Calculated properties

crystal, space group, case, functional, remark, result
bare (110)-oriented tungsten surface, -, "W atom (in Cl3W; bonded to 3 Cl, and to 4 W of the surface) of the adsorbed product of the step WCl4* → WCl3* + Cl* (earlier: WCl5 dissociates at its bond to Cl), coverage 0.88 per nm²", RPBE ΔSCF on r2SCAN+rVV10 geometries, "its lab check passed, but had no case like this; the product may have lower forms; less sure for a transition metal in a compound", "core-level W 4f7/2 binding energy (from the Fermi level, calibrated to one measured line) 31.32 eV; core-level W 4f7/2 binding-energy shift (relative to the substrate's own line) -0.07 eV"
Sb_4/1T-PtSe2 (monolayer), -, "lowest form found, unreacted with the surface", r2SCAN+rVV10, this method missed its lab check; the intact adatom is only metastable, binding energy per atom against isolated adatoms (positive if bound) 1.79 eV; energy to detach one atom as an isolated adatom 2.95 eV
"α-cristobalite SiO2(101), reconstructed and bearing NH2, with 2.5 NH2 nm⁻² replaced by F", -, 1.63 nm² cell, r2SCAN+rVV10, "from a provisional projection; the surface is metastable, as it has a lower form", mean F-Si ICOHP (added F bonded to 1 Si) -8.99 eV; mean F-Si bond order ICOBI (added F bonded to 1 Si) 0.67
a bilayer of WSSe (S-W-Se from the bottom) on WSSe (Se-W-S from the bottom) midway between AbA BcB and AbA CaC stacking, -, "at +4% biaxial strain, sites lettered from the bottom, anions in capitals", optB86b-vdW, not checked against measurements; sensitive to the choice of valence shells, energy relative to AbA BcB stacking 18.18 meV per unit cell; interlayer spacing between the facing atomic planes 3.091 Å
gas-phase oxidative addition of HBr to W(CO)5 to form WHBr(CO)5, -, -, ωB97M-V//ωB97X-D3(BJ), -, Eckart tunneling factor at the highest transition state (100 °C) 1; Eckart tunneling factor at the highest transition state (200 °C) 1; Eckart tunneling factor at the highest transition state (300 °C) 1; Eckart tunneling factor at the highest transition state (400 °C) 1
cubic Y2O3, #206, "Zr-vacancy pair (ZrY–VY), charge -1, spin 1/2, on the Y site with 6 O at a mean 2.28 Å and the Y site with 6 O at a mean 2.28 Å, about C1 symmetry, nucleus: Y with 6 O at 2.23 to 2.32 Å, 2.3 Å from the atom with the most spin", DFT-HSE06, this charge is never the stable one, net spin on the atom (in its Voronoi cell) -0.006 electrons; net s spin on the atom (in its PAW sphere) -0.001 electrons; net p spin on the atom (in its PAW sphere) -0.004 electrons; net d spin on the atom (in its PAW sphere) -0.008 electrons; net f spin on the atom (in its PAW sphere) 0.001 electrons
one Ar atom on free-standing monolayer 1H-MoS2 with a vacancy of one Mo and three of its S neighbours (cut from the upper face), -, in its physisorption well on the way out below, r2SCAN+rVV10, "the defect has reconstructed, with an atom moved to another site", height above the sheet's mid-plane -3.82 Å; lateral distance from the defect's centre 1.77 Å; Bader charge of Ar -0.01 e; shortest distance from the guest Ar to the sheet's Mo 4.17 Å; shortest distance from the guest Ar to the sheet's S 3.81 Å; largest displacement of an atom of the sheet 0.01 Å
reaction Ru(CH2CHCHCH2)(PhEt)* → Ru(CH2CHCHCH2)* + PhEt* on Ru(10-15) precovered with 5.9 NH per nm², -, "1.69 nm² cell, PhEt: ethylbenzene", harmonic transition-state theory on optB88-vdW//rev-vdW-DF2, "the same calculation in rev-vdW-DF2 missed its lab check on clean surfaces' barriers; the barrier may be far too high, as the path may not begin at the reactant's lowest pose; the layer rearranges into a higher form than its reference, and a lower one may exist; the search may have missed a lower arrangement of the layer; may be too fast, as any rise to the separated fragments isn't counted", "log10 of the reaction probability per collision from the gas (300 °C, if the layer doesn't block it) 0.0"
individual Zn atom on the (211) surface of Mo, -, -, r2SCAN+rVV10, this method missed its lab check on metal adatoms; the slab's magnetism may be an artefact, adsorption energy from the free atom (negative if bound) -2.385 eV
monoclinic HfO2, #14, "substitutional Te impurity at the O site (TeO), charge +1, spin 1/2, on the O site with 3 Hf at a mean 2.08 Å, about C1 symmetry, nucleus: O with 3 Hf at 2.09 to 2.34 Å, 2.43 Å from the atom with the most spin", r2SCAN on HSE06 geometries, this charge is never the stable one; in a test radical the isotropic part was over 25% off the all-electron value, isotropic ¹⁷O hyperfine coupling a -55.1 MHz; axial ¹⁷O hyperfine coupling b (A∥ = a + 2b) -22.5 MHz
BN, F-43m, "O on N's site next to Si on B's site, charge +1, spin 1/2, about Cs symmetry, nucleus: B with 3 N at 1.51 to 1.56 Å, with the most spin", DD-PBE0 on HSE06 geometries, this charge is never the stable one, isotropic ¹¹B hyperfine coupling a 89.8 MHz; axial ¹¹B hyperfine coupling b (A∥ = a + 2b) 28.2 MHz; quadrupole coupling eQVzz/h of ¹¹B 1.26 MHz; net spin on the atom (in its Voronoi cell) 0.362 electrons
intermediate of the gas-phase ligand exchange Hf(N(CH3)2)3Cp + AlCl3 → Hf(N(CH3)2)2CpCl + Al(N(CH3)2)Cl2, -, "singlet, with both the old and the new bonds, off the path", ωB97X-D3(BJ), -, Al-N distance (bond that the reaction forms) 1.89 Å; Al-N Mayer bond order (bond that the reaction forms) 0.75
amorphous Y2Si2O7, -, "reaction Y-O + NH3 → Y-NH2 + H-O of one molecule with one Y-O bond, at one 2.26 Å bond picked for a low transition state and for a low product, with the attacked Y bonded to 8 O, and the leaving O to 1 Si and 2 Y at angles of 98° and 141° to the bond, at the transition state", r2SCAN+rVV10, a learned potential made the glass; other bonds change too; the attacked bond doesn't fully break, imaginary wavenumber with the rest of the glass held still 434 cm-1; distance from the attacked Y to the leaving O 2.70 Å; distance from the attacked Y to the molecule's N 2.32 Å; distance from the molecule's N to the transferred H 1.95 Å; distance from the leaving O to the transferred H 0.99 Å
amorphous Nb2O5, -, "reaction Nb-O + H2S → Nb-SH + H-O of one molecule with one Nb-O bond, at one 2.01 Å bond picked for a low transition state, with the attacked Nb bonded to 5 O, and the leaving O to 2 Nb at an angle of 151° to the bond, at the transition state", r2SCAN+rVV10, a learned potential made the glass; other bonds change too; the attacked bond doesn't fully break, Bader charge of the attacked Nb 2.81 e; Bader charge of the leaving O -1.13 e; Bader charge of the molecule's S -0.32 e; Bader charge of the transferred H 0.37 e
otherwise H-covered Ge(001)-2×1, -, "reaction SiH3Cl(g) → SiH3* + Cl* (dissociative adsorption; SiH3 goes to the Ge atom and Cl to the Sn atom) at neighbouring atoms of two dimers in one row (bare Ge and bare Sn), 2.56 nm² cell", transition-state theory on r2SCAN+rVV10, this method missed its lab check on barriers, "log10 of the rate of crossing the barrier in s⁻¹ (from the gas at 1 Torr, per free site, 300 °C) 1.0; log10 of the rate of crossing the barrier in s⁻¹ (from the gas at 1 Torr, per free site, 400 °C) 1.1; log10 of the rate of crossing the barrier in s⁻¹ (from the gas at 1 Torr, per free site, 500 °C) 1.3; log10 of the rate constant of crossing the barrier in s⁻¹ (from the adsorbed state, 300 °C) 7.8; log10 of the rate constant of crossing the barrier in s⁻¹ (from the adsorbed state, 400 °C) 8.4; log10 of the rate constant of crossing the barrier in s⁻¹ (from the adsorbed state, 500 °C) 8.9"
alpha-Al2O3, -, "substitutional As impurity at the Al site (AsAl), neutral", PBEsol (partly with r2SCAN force constants) + T-matrix, not checked against measurements, "lowest resonant phonon-scattering frequency (sharp or broad, from the scattering phase shifts) 4.9 THz"
La on Hf's site in a stack of monoclinic HfO2(010) between TiN(001) electrodes with 3.7 more O per nm², -, "8.4 Å from the electrode's outer plane at interface 1, in the monoclinic HfO2, at a site bonded to 7 O, 9.4×10¹³ per cm²", DFT-r2SCAN, one site in one model; not checked against measurements, formation energy at the electrode's Fermi level (against double hcp La and hcp Hf) 1.61 eV
the reactant complex of the gas-phase ligand exchange ZnCl2 + SiH2I2 → ZnClI + SiH2ClI, -, singlet, PW6B95-D3(BJ)//ωB97X-D3(BJ), not checked against measurements, enthalpy at 298 K relative to the separated reactants -34.0 kJ/mol
cubic magnesium zinc selenide (MgZn3Se4), #215, "substitutional Rh impurity at the Zn site (RhZn), an ordered alloy", r2SCAN with HSE06 band edges, -, zero phonon line (electron capture at charge +1) 2.05 eV; relaxation energy (electron capture at charge +1) 0.35 eV; mean phonon energy (electron capture at charge +1) 23 meV; lower bound on the Huang Rhys factor (electron capture at charge +1) 15.2; classical barrier to nonradiative capture (electron capture at charge +1) 2.09 eV; emission width at 300 K (electron capture at charge +1) 0.32 eV
amorphous ternary oxide containing indium and zinc in a mole ratio of 1 to 5, -, "Zn atom (bonded to 5 O; to 4 O without the defect; 2.57 Å from the defect) at an O vacancy holding two H (charge +2; as one H on metal and a hydroxyl; the missing O was bonded to 2 In and 2 Zn; nearest metals Zn at 1.9 Å, Zn at 1.9 Å, In at 2.6 Å, In at 2.9 Å and Zn at 3.3 Å)", LAK on r2SCAN geometries, such values missed their lab check; a learned potential made the glass, quadrupole coupling C_Q of ⁶⁷Zn 17.7 MHz
amorphous In-Ga oxide (In:Ga = 3:1), -, "O atom (neighbours Ga at 1.86 Å (which has 4 O), In at 2.09 Å (5 O), In at 2.22 Å (5 O); 2.57 Å from the defect) at an O vacancy (charge 0; the missing O was bonded to 3 In and 1 Ga; nearest metals Ga at 1.6 Å, In at 2.0 Å, In at 2.3 Å, In at 2.7 Å and Ga at 3.4 Å)", r2SCAN with half a core hole, such values missed their lab check; a learned potential made the glass; it may ionize in a larger cell, shift of the onset of the O K-edge absorption (relative to the same atom without the defect) -0.64 eV; shift of the centroid of the O K-edge absorption (relative to the same atom without the defect) -0.16 eV
m-ZrO2, -, "substitutional Se impurity at the O site (SeO), on the O site with 3 Zr neighbours at a mean 2.09 Å, net spin 0 μB at charge +8 and 1 μB at charge +7", HISS, it has rearranged away from the named sites; one charge is never the lowest (negative U); an unsure charge correction; one vibration describes it poorly; such values missed their lab check, "Huang Rhys factor (charge +8, from the geometry of charge +7) 55; effective phonon energy (charge +8, along the +8/+7 configuration coordinate) 40 meV; Huang Rhys factor (charge +7, from the geometry of charge +8) 75; effective phonon energy (charge +7, along the +8/+7 configuration coordinate) 28 meV; emission width at 0 K (electron capture at charge +8) 0.54 eV"
H2O(ads) → OH(ads) + H(ads) on Ir(111) with 1.9 nm⁻² of preadsorbed hexafluoroacetylacetonate, -, "1.61 nm² cell, hfac: hexafluoroacetylacetonate", RPBE//rev-vdW-DF2, "the layer rearranges into a higher form than its reference, and a lower one may exist", reverse activation barrier from the separately adsorbed products 0.53 eV
"diamond(111)-H, every outermost C atom singly capped by H", -, "surface C atom (bonded to 3 C, and to Mo of the adsorbate; 0.1 Å above the adsorbate-free surface's top heavy atom) beside the adsorbed product of the step C-H* + MoO2Cl2 → C-MoO2Cl* + HCl, coverage 1.14 per nm²", r2SCAN+rVV10, the product may have lower forms, bond length C-C 1.54 Å; bond length C-Mo (to the adsorbate) 2.25 Å